DFT-PBEsol gives Ti$_{4}$SnN$_{2}$O(11$\bar{2}$0) (space group P$\bar{6}$m2) (4.6 Å thick layer) a DOS within ~0.2 eV of E$_{F}$ of 0.865 states/eV per atom.
DFT-HSE06 gives Au$_{4}$CuGa(0 1 0) (space group Cmmm) (21.7 Å thick layer) (remark: doubtful) a DOS within ~0.2 eV of E$_{F}$ of 0.206 states/eV per atom.